{"compound": "Mg2TiO4", "space_group": "P4_122", "system": "point defect F_O, on the 8d position, fractional coordinates 0.03, 0.26, 0.75", "method": "r2SCAN with HSE06 band edges", "remark": "further charges may be stable", "trap level E_t − E_v (0/1+) [eV]": 3.93, "donor ionization energy (0/1+) [eV]": 1.30}
{"compound": "LaBiCu2O2Se2", "space_group": "P4mm", "system": "point defect V_La", "method": "r2SCAN with HSE06 band edges", "acceptor ionization energy (1-/0) [eV]": 0.01, "trap depth E_c − E_t (1-/0) [eV]": 1.00, "trap level E_t − E_v (2-/1-) [eV]": 0.04, "trap depth E_c − E_t (2-/1-) [eV]": 0.97, "trap level E_t − E_v (3-/2-) [eV]": 0.09, "trap depth E_c − E_t (3-/2-) [eV]": 0.92}
{"compound": "LaV3O9", "space_group": "P21/m", "system": "interstitial V", "method": "HSE", "trap level E_t − E_v (3+/5+) [eV]": 1.34, "trap depth E_c − E_t (3+/5+) [eV]": 2.86, "trap level E_t − E_v (2+/3+) [eV]": 2.22, "trap depth E_c − E_t (2+/3+) [eV]": 1.99, "trap level E_t − E_v (1+/2+) [eV]": 2.57, "trap depth E_c − E_t (1+/2+) [eV]": 1.63}
{"compound": "MgCd2Se2S", "space_group": "Cmc2_1", "system": "point defect F_Se", "method": "r2SCAN+rVV10 with HSE06 band edges", "remark": "further charges may be stable", "trap level E_t − E_v (1-/1+) [eV]": 1.95, "trap depth E_c − E_t (1-/1+) [eV]": 0.51}
{"compound": "ordered LiTa0.25Nb0.75O3", "space_group": "R3", "system": "point defect V_O, Wyckoff position 9b at (0.01, 0.38, 0.47)", "method": "HSE", "remark": "further charges may be stable", "trap level E_t − E_v (1+/2+) [eV]": 4.12, "trap depth E_c − E_t (1+/2+) [eV]": 1.00, "trap level E_t − E_v (0/1+) [eV]": 4.45, "donor ionization energy (0/1+) [eV]": 0.66}
{"compound": "InGaZnO4", "space_group": "P2/m", "system": "vacancy of Zn next to a vacancy of Zn, an ordered alloy", "method": "r²SCAN", "remark": "v_Zn–v_Zn can rearrange into a lower defect", "trap level E_t − E_v (3-/1-) [eV]": 0.97}
{"compound": "rutile SnO2", "space_group": "P4_2/mnm", "system": "Zn_Sn-Zn_Sn associate", "method": "PBE0", "remark": "the host may rearrange around Zn_Sn–Zn_Sn(+2); the host may rearrange around Zn_Sn–Zn_Sn(0)", "trap level E_t − E_v (0/2+) [eV]": 0.44}
{"compound": "Sc2TeO6", "space_group": "P4_2/mnm", "system": "point defect Sc_i", "method": "r2SCAN with HSE06 band edges", "trap level E_t − E_v (1+/3+) [eV]": 2.45, "trap depth E_c − E_t (1+/3+) [eV]": 1.90, "trap level E_t − E_v (1-/1+) [eV]": 2.77, "trap depth E_c − E_t (1-/1+) [eV]": 1.57}
{"compound": "Ba2LaSbO6", "space_group": "R-3", "system": "point defect V_Sb", "method": "DD-RSH-CAM", "trap level E_t − E_v (2+/3+) [eV]": 2.37, "trap depth E_c − E_t (2+/3+) [eV]": 4.87, "trap level E_t − E_v (1+/2+) [eV]": 2.74, "trap depth E_c − E_t (1+/2+) [eV]": 4.50, "trap level E_t − E_v (1-/1+) [eV]": 3.02, "trap depth E_c − E_t (1-/1+) [eV]": 4.22}
{"compound": "double perovskite Sr2ScSbO6", "space_group": "P2_1/c", "system": "point defect N_O, at (0.31, 0.23, 0.03) on a 4e lattice site", "method": "HSE", "trap level E_t − E_v (0/1+) [eV]": 1.40, "donor ionization energy (0/1+) [eV]": 4.31, "acceptor ionization energy (1-/0) [eV]": 2.25, "trap depth E_c − E_t (1-/0) [eV]": 3.45}
{"compound": "HfO2", "space_group": "Pca21", "system": "interstitial K", "method": "HSE", "remark": "further charges may be stable", "trap level E_t − E_v (0/1+) [eV]": 4.77, "donor ionization energy (0/1+) [eV]": 1.31}
{"compound": "hexagonal Ga2S3", "system": "point defect Ni_Ga, crystallographic site 6a located at 0.02, 0.36, 0.66", "method": "r2SCAN with HSE06 band edges", "trap level E_t − E_v (0/1+) [eV]": 0.14, "donor ionization energy (0/1+) [eV]": 2.78, "acceptor ionization energy (1-/0) [eV]": 0.85, "trap depth E_c − E_t (1-/0) [eV]": 2.07, "trap level E_t − E_v (2-/1-) [eV]": 2.40, "trap depth E_c − E_t (2-/1-) [eV]": 0.52}
{"compound": "ordered AgIn0.5Ga0.5Te2", "space_group": "I-4", "system": "point defect In_Ag, crystallographic site 2a located at 0, 0, 0", "method": "r2SCAN+rVV10 with HSE06 band edges", "trap level E_t − E_v (0/2+) [eV]": 0.81, "trap depth E_c − E_t (0/2+) [eV]": 0.32}
{"compound": "SrZn2(AsO4)2", "space_group": "P2_1/c", "system": "point defect N_O, at (0.28, 0.63, 0.0) on a 4e lattice site", "method": "HSE", "trap level E_t − E_v (0/1+) [eV]": 1.16, "donor ionization energy (0/1+) [eV]": 3.91, "acceptor ionization energy (1-/0) [eV]": 2.92, "trap depth E_c − E_t (1-/0) [eV]": 2.16}
{"compound": "Rh2O3(II)-type Ga2O3", "system": "point defect H_i", "method": "HSE", "trap level E_t − E_v (0/1+) [eV]": 4.28, "donor ionization energy (0/1+) [eV]": 0.01}
{"compound": "Sm2O2(CN2)", "space_group": "P-3m1", "system": "point defect Zr_Sm", "method": "r2SCAN with HSE06 band edges", "remark": "4f levels left out", "trap level E_t − E_v (0/1+) [eV]": 4.16, "donor ionization energy (0/1+) [eV]": 0.89}